* 1T-TiS2 monolayer, free-standing, with adjacent upper-face and lower-face S vacancies at minimum separation and one Ir atom, activated state for permeation through the membrane: r²SCAN+rVV10 sheet deformation energy 1.46 eV
* single Ti atom on freestanding 1T-PtSe2 monolayer with one Se vacancy in the top Se layer, activated state for permeation through the membrane: r²SCAN+rVV10 sheet deformation energy 1.62 eV
* single Au atom on free-standing monolayer 1H-WSe2 with a single W vacancy, activated state for permeation through the membrane: r²SCAN+rVV10 sheet deformation energy 0.63 eV
* single Pd adatom on free-standing pristine monolayer 1H-WSe2 under 2% biaxial tensile strain, activated state for permeation through the membrane: r²SCAN+rVV10 sheet deformation energy 5.29 eV
* one Ti atom on a suspended 1H-MoS2 monolayer having a single upper-face S vacancy, with 6% biaxial tensile strain, activated state for permeation through the membrane: r²SCAN+rVV10 sheet deformation energy 1.55 eV
* single Pt atom on suspended single-layer GaS with one V_S in the top face, activated state for permeation through the membrane: r²SCAN+rVV10 (remark: the path crosses beside the opening) sheet deformation energy 2.53 eV
* one Ir atom on free-standing monolayer 1T-SnS2 with one S vacancy in the upper face, at the transition state for passing through: r²SCAN+rVV10 sheet deformation energy 3.61 eV
* Nb (single atom) / free-standing pristine 1L 1T-PtSe2, activated state for permeation through the membrane: r²SCAN+rVV10 sheet deformation energy 5.38 eV
* single Ru adatom on free-standing pristine monolayer 1H-WSe2 under 4% biaxial tensile strain, activated state for permeation through the membrane: r²SCAN+rVV10 sheet deformation energy 2.43 eV
* single Mn atom on freestanding pristine monolayer TaS2 in the 1H phase, activated state for permeation through the membrane: rev-vdW-DF2 sheet deformation energy 3.26 eV
* freestanding single-vacancy graphene (one C removed) with one He atom on it, transition-state structure for through-plane transport: r²SCAN+rVV10 deformation energy E_def of the sheet 0.50 eV, net magnetic moment 0.00 Bohr magnetons
* one V atom on a free-standing trigonal-prismatic (1H) WS2 monolayer missing one S atom from its upper face, activated state for permeation through the membrane: r²SCAN+rVV10 sheet deformation energy 5.80 eV
* one Nb adatom on free-standing monolayer h-BN with a four-atom hole (one N and its three neighbours) whose 6 rim atoms each carry one H, activated state for permeation through the membrane: r²SCAN+rVV10 sheet deformation energy 1.13 eV
* single Pt atom on free-standing graphene with a six-atom vacancy (one ring removed) whose 6 edge atoms are each terminated by one H, activated state for permeation through the membrane: r²SCAN+rVV10 sheet deformation energy 2.22 eV
* K (single atom) / free-standing pristine 1L 1T-TiS2, activated state for permeation through the membrane: r²SCAN+rVV10 sheet deformation energy 4.55 eV
* one Pt atom on free-standing pristine monolayer GaSe, at the transition state for passing through: r²SCAN+rVV10 sheet deformation energy 2.60 eV
* isolated Ga atom on defective free-standing ML 1H-WS2 (one V_S, upper S sublayer), activated state for permeation through the membrane: r²SCAN+rVV10 sheet deformation energy 7.13 eV
* Re (single atom) / free-standing pristine 1L 1T-TiS2, activated state for permeation through the membrane: r²SCAN+rVV10 sheet deformation energy 4.81 eV
* single Mo adatom on free-standing pristine monolayer 1H-WSe2 under 4% biaxial tensile strain, activated state for permeation through the membrane: r²SCAN+rVV10 sheet deformation energy 3.84 eV
* Cr single atom on a free-standing 1H-WSe2 monolayer with a single O-for-Se substitution in the top Se layer, activated state for permeation through the membrane: r²SCAN+rVV10 sheet deformation energy 5.66 eV
* Ru single atom on a free-standing 1H-TaS2 monolayer with a single O-for-S substitution in the top S layer, activated state for permeation through the membrane: rev-vdW-DF2 sheet deformation energy 3.73 eV
* one Mo adatom on free-standing monolayer h-BN with a four-atom hole (one N and its three neighbours) whose 6 rim atoms each carry one H, activated state for permeation through the membrane: r²SCAN+rVV10 sheet deformation energy 1.61 eV
* one Co atom on free-standing monolayer 1H-WS2 with two neighbouring S vacancies in the upper face, at the transition state for passing through: r²SCAN+rVV10 sheet deformation energy 4.32 eV
* single Ag atom on unsupported pristine monolayer hexagonal BN at 6% equibiaxial tensile strain, activated state for permeation through the membrane: r²SCAN+rVV10 sheet deformation energy 8.69 eV
* Nb single atom on pristine GaSe monolayer, free-standing, activated state for permeation through the membrane: r²SCAN+rVV10 (remark: the top is a crossing of two electronic states; the highest hop lies on one face, not in the crossing) sheet deformation energy 0.28 eV
* single Rh atom on unsupported pristine monolayer hexagonal BN at 4% equibiaxial tensile strain, activated state for permeation through the membrane: r²SCAN+rVV10 sheet deformation energy 9.75 eV
* single Rh atom on S-deficient freestanding monolayer 1H-MoS2, two neighbouring S atoms removed from the top surface, activated state for permeation through the membrane: r²SCAN+rVV10 sheet deformation energy 3.90 eV
* Sn (single atom) / free-standing pristine 1L 1T-TiS2, activated state for permeation through the membrane: r²SCAN+rVV10 sheet deformation energy 4.55 eV
* 1T-PtSe2 monolayer, free-standing, with adjacent upper-face and lower-face Se vacancies at minimum separation and one Na atom, activated state for permeation through the membrane: r²SCAN+rVV10 sheet deformation energy 2.32 eV
* single Ru atom on S-deficient freestanding monolayer 1H-MoS2, two neighbouring S atoms removed from the top surface, activated state for permeation through the membrane: r²SCAN+rVV10 sheet deformation energy 3.67 eV
* lone Ga adatom on a suspended 1H-MoS2 sheet, one layer thick, with a 21.8° tilt boundary of pentagons and heptagons with Mo-Mo bonds, activated state for permeation through the membrane: r²SCAN+rVV10 sheet deformation energy 0.46 eV
* Sr (single atom) / free-standing pristine 1L 1T-ZrS2, activated state for permeation through the membrane: r²SCAN+rVV10 sheet deformation energy 5.23 eV